DFT results

Formula	System	Functional	Remark	Relative energy of the initial configuration (zero: neutral passivated defect alone + gaseous HCl) [eV]	Saddle-point energy measured from the neutral passivated site and a gas-phase HCl molecule at infinite separation [eV]	Final-state energy relative to the isolated neutral passivated site and gas-phase HCl [eV]	ΔE of reaction, isolated reactants to isolated products [eV]
a Si dangling bond (backed by three O) near the interface of SiO2 on Si(001) (model 2)	2.6 Å into the amorphous SiO2 from interface 1, total charge 0, reaction: Si-H + HCl → Si-Cl + H2	HSE06	one path at one site in one model; not checked against measurements	0.19	2.18	-0.16	-0.22